Sc2In2GaN5 (C2/m)
functional: PBEsol
static permittivity: 60.7